We ran MEAM (force field) on TiCo (Pm-3m) (+1.5% biaxial strain in the (001) plane, other dimensions held) (remark: without LO-TO splitting) and found that its ω_max(Γ) is 301 cm⁻¹.
We ran DFT (LDA) on rhombohedral WSTe (R3m, No. 160) (remark: without LO-TO splitting) and found that its ω_max(Γ) is 398 cm⁻¹.